Calculations on PbZnGeSe4 (I-4) (on the lattice of PbZnSiSe4) with GGA-PBEsol yield an orientationally averaged effective hole mass (harmonic average) of 0.853 mₑ.
Calculations on ordered In0.5Al0.5N (#156) (+3.6% shear strain between [1-100] and [0001]) with PBE+D3 yield an orientationally averaged effective hole mass (harmonic average) of 0.497 mₑ.
Calculations on Al2Ga4P3As3 (#1) (-2% uniaxial strain along [010]) with r²SCAN yield an orientationally averaged effective hole mass (harmonic average) of 0.231 mₑ, a strain energy Es of 3.540 meV per atom and a σ (uniaxial, tension positive) of -2.639 GPa.
Calculations on arsenopyrite FeAsS (-1.5% biaxial strain in the (001) plane) with GGA-PBEsol (remark: doubtful) yield an orientationally averaged effective hole mass (harmonic average) of 1.519 mₑ.
With r2SCAN+D3(BJ), we obtain for Hf2ZrS5Se (#156) (+0.75% biaxial strain in the (0001) plane) an orientationally averaged effective hole mass (harmonic average) of 0.342 mₑ, a strain energy Es of 1.247 meV per atom and a ⟨σ∥⟩ (tension positive) of 1.251 GPa.
With GLLB-SC, we obtain for InPS4 (I-4) (+2% uniaxial strain along [100]) (remark: doubtful) an orientationally averaged effective hole mass (harmonic average) of 1.050 mₑ.
Calculations on GaB3N3As (#8) (at 3 GPa) with rev-vdW-DF2 (remark: doubtful: the gap is so narrow that the bands may be inverted) yield an orientationally averaged effective hole mass (harmonic average) of 0.384 mₑ.
With r²SCAN, we obtain for ordered W0.5Mo0.5S2 (#6) (+2.25% biaxial strain in the (001) plane) an orientationally averaged effective hole mass (harmonic average) of 0.558 mₑ.
Calculations on ordered W0.5Mo0.5Se2 (#187) (+0.8% biaxial strain in the (0001) plane) with GFN1-xTB (tight binding) yield an orientationally averaged effective hole mass (harmonic average) of 0.640 mₑ, a strain energy Es of 1.389 meV per atom and a ⟨σ∥⟩ (tension positive) of 1.394 GPa.
With GGA-PBEsol, we obtain for GaBP2 (#160) (remark: doubtful: the gap is so narrow that the bands may be inverted) an orientationally averaged effective hole mass (harmonic average) of 0.260 mₑ.
With r²SCAN, we obtain for β-Si3N4 an orientationally averaged effective hole mass (harmonic average) of 1.015 mₑ.
Calculations on Ga2AlPAs2 (#156) (+1.5% biaxial strain in the (11-20) plane) with AM05 yield an orientationally averaged effective hole mass (harmonic average) of 0.132 mₑ.
Calculations on La4MgOS6 (P63mc) with GGA-PBE yield an orientationally averaged effective hole mass (harmonic average) of 0.863 mₑ.
With PBE+D3(BJ), we obtain for CdHgZnTe3 (#156) an orientationally averaged effective hole mass (harmonic average) of 0.083 mₑ.
With mBJ, we obtain for BiAlO3 (#160) (+3% biaxial strain in the (0001) plane) an orientationally averaged effective hole mass (harmonic average) of 1.545 mₑ.
With GGA-PBEsol, we obtain for B-Nb2O5 (#15) (+1% uniaxial strain along [010]) an orientationally averaged effective hole mass (harmonic average) of 2.792 mₑ.
Calculations on Sn3SiO8 (Cmmm) (+3% biaxial strain in the (100) plane, other dimensions held) with GGA-PBE yield an orientationally averaged effective hole mass (harmonic average) of 1.694 mₑ and a ⟨σ∥⟩ (tension positive) of 13.33 GPa.
Calculations on In5AlN6 (#157) with GGA-PBEsol (remark: doubtful: the gap is so narrow that the bands may be inverted) yield an orientationally averaged effective hole mass (harmonic average) of 0.127 mₑ.
Calculations on ordered Sn0.5Si0.5O2 (#109) with DFT-LDA yield an orientationally averaged effective hole mass (harmonic average) of 1.332 mₑ, a Hill-averaged shear modulus GH of 103.9 GPa, a Young's modulus E in the Hill approximation of 271.6 GPa, a single-crystal elastic constant C11 of 449.6 GPa, a single-crystal elastic constant C12 of 20.52 GPa and a single-crystal elastic constant C13 of 167.5 GPa.
With GGA-PBEsol, we obtain for Zn5SSe3Te (Imm2) (+3% biaxial strain in the (001) plane, other dimensions held) an orientationally averaged effective hole mass (harmonic average) of 0.223 mₑ, a strain energy Es of 16.21 meV per atom and a ⟨σ∥⟩ (tension positive) of 3.717 GPa.
With r²SCAN, we obtain for a sheet of MgSn2O3 (+4% uniaxial strain along a shortest lattice vector) (remark: doubtful) an orientationally averaged effective hole mass (harmonic average) of 8.363 mₑ.
Calculations on ZrSn4S10 (#164) with DFT-LDA yield an orientationally averaged effective hole mass (harmonic average) of 0.933 mₑ.
Calculations on GeSi7C8 (P3m1) (-2.25% uniaxial strain along [0001], other dimensions held) with GFN1-xTB (tight binding) yield an orientationally averaged effective hole mass (harmonic average) of 0.895 mₑ, a strain energy Es of 8.328 meV per atom and a σ (uniaxial, tension positive) of -10.57 GPa.
Calculations on ordered Sn0.1Si0.4Ge0.5 (#82) (-1% uniaxial strain along [001]) with GLLB-SC yield an orientationally averaged effective hole mass (harmonic average) of 0.172 mₑ.